{"compound": "cubic ordered GaSb0.75As0.25", "space_group": "No. 215", "method": "r2SCAN+rVV10", "density [g/cm³]": 5.55, "energy above competing phases [meV/atom]": 24, "cohesive energy [eV/atom]": 3.19}
{"compound": "orthorhombic ThGeTe", "space_group": "No. 44", "method": "DFT-r2SCAN", "density [g/cm³]": 8.70, "energy above competing phases [meV/atom]": -99, "cohesive energy [eV/atom]": 5.17, "states at Fermi level [per eV per atom]": 0.06, "lab value": "ThGeTe (tetragonal): density 8.97 g/cm³ (powder, X-ray density)"}